Calculated properties

Task: estimate the HSE06 result for ZnTa2O6 in Pbcn.
Answer: net magnetization 0.00 μB per atom

Task: estimate the HSE06 result for Mo5Si2N4Te6S2 in P3.
Answer: net magnetization 0.00 μB per atom

Task: estimate the r2SCAN result for orthorhombic LuS2 in Immm.
Answer: net magnetization 0.00 μB per atom

Q: What does HSEsol give for hexagonal NaCuSn2Te2Se in P6_3mc?
A: The net magnetization is 0.00 μB per atom.

Task: estimate the r2SCAN result for monoclinic U2V2C3 in C2/m.
Answer: net magnetization 0.00 μB per atom

Q: What does r2SCAN give for rhombohedral Y2MgHf6O16 in R-3?
A: The net magnetization is 0.00 μB per atom.

Q: What does r2SCAN give for cubic K4In4Ge19 in P-43n?
A: The net magnetization is 0.00 μB per atom.

Q: What does r2SCAN give for hexagonal Ba4Al6O13 in P6_3mc?
A: The net magnetization is 0.00 μB per atom.

Task: estimate the r2SCAN+rVV10 result for Bi4InS7 in Cm.
Answer: net magnetization 0.00 μB per atom

Task: estimate the PBEsol result for orthorhombic V2Mo2Fe2Si5 in Ibam (remark: the magnetic order is undecided).
Answer: net magnetization 0.00 μB per atom

Task: estimate the PBEsol result for orthorhombic Sc3As2S in Immm.
Answer: net magnetization 0.00 μB per atom

Task: estimate the r2SCAN+U result for Ti4O5 in I4/m.
Answer: net magnetization 0.00 μB per atom

Q: What does r2SCAN give for orthorhombic WRe8C in Pmn2_1?
A: The net magnetization is 0.00 μB per atom.

Task: estimate the r2SCAN+rVV10 result for LiNiGa2 in P4/mmm.
Answer: net magnetization 0.00 μB per atom

Q: What does r2SCAN give for monoclinic Bi4In6Ga6O21 in Cm?
A: The net magnetization is 0.00 μB per atom.

Task: estimate the r2SCAN result for cubic RhGe2 in Fm-3m.
Answer: net magnetization 0.00 μB per atom

Task: estimate the optB86b-vdW result for rhombohedral ScSbO3 in R-3.
Answer: net magnetization 0.00 μB per atom

Task: estimate the r2SCAN+rVV10 result for tetragonal MoO3 in P4mm.
Answer: net magnetization 0.00 μB per atom

Task: estimate the r2SCAN+U result for tetragonal K4HgNiO4 in I4_1/amd.
Answer: net magnetization 0.00 μB per atom

Q: What does r2SCAN give for cubic Li3GaH in Pm-3m?
A: The net magnetization is 0.00 μB per atom.

Task: estimate the PBEsol result for hexagonal Ti5PS4 in P-6m2.
Answer: net magnetization 0.00 μB per atom

Q: What does r2SCAN give for KTlRe2O8 in P1?
A: The net magnetization is 0.00 μB per atom.

Q: What does r2SCAN give for hexagonal RbTe2O6 in P6_3mc?
A: The net magnetization is 0.00 μB per atom.

Task: estimate the r2SCAN result for rhombohedral BiInP2S6 in R3.
Answer: net magnetization 0.00 μB per atom